[PBE] Zr3TiN2 (space group Amm2): mean atomic volume = 15 Å³/atom
[PBEsol] trigonal HgCd2S2Se (space group P3m1): mean atomic volume = 26 Å³/atom
[LDA] trigonal CuSbCl2I2 (space group P3m1), 1 GPa: mean atomic volume = 26 Å³/atom
[EAM (force field)] MoTiNiAl6 (space group P2), at 7.5 GPa: mean atomic volume = 15 Å³/atom
[PET-OMat-S (machine-learned potential)] rhombohedral Pt3NiAl4 (space group R3): mean atomic volume = 14 Å³/atom
[PBEsol] trigonal GaAl2N3 (space group P3m1): mean atomic volume = 11 Å³/atom
[PET-OMat-S+D3(BJ) (machine-learned potential)] monoclinic CuInF4 (space group C2/m): mean atomic volume = 14 Å³/atom
[r2SCAN] cubic potassium hexachlorotungstate(IV) (space group Fm-3m): mean atomic volume = 26 Å³/atom